Calculated properties

crystal, space group, theory, remark, harmonic mean of the directional hole effective masses [m₀]
lithium aluminum sulfide LiAlS2, R-3m, mBJ, doubtful, 0.876